DFT results

| Compound | System | Theory | Remark | Equilibrium charge state (E_F at the VBM of bixbyite-phase In2O3) [e] | Most stable charge state for E_F at the bixbyite In2O3 CBM [e] |
|---|---|---|---|---|---|
| W_In near the a-Al2O3/bixbyite In2O3(001) interface | 0.9 Å away from interface 1, within the bixbyite In2O3 | HSE06 | one site in one model; shallow levels aren't counted | 3 | 2 |